Computed values

When LiO2V (space group C2/m, No. 12) is calculated with r2SCAN+U and HSE06, the highest polar LO phonon frequency is 718 1/cm.

When heazlewoodite-type Ni3Se2 is calculated with r²SCAN, the a-axis plasma energy is 3.3 eV and the c-axis plasma frequency is 3.3 eV.

We ran r2SCAN and r2SCAN+rVV10 on Cs2GeSe3 (space group C2/m) and found that its highest polar LO phonon frequency is 330 1/cm.

We ran r2SCAN+U+rVV10 on α-O4TeV and found that its first moment of the normalized vanadium partial phonon density of states is 357 1/cm, its first moment of the normalized tellurium partial phonon density of states is 177 1/cm and its first moment of the normalized oxygen partial phonon density of states is 447 1/cm.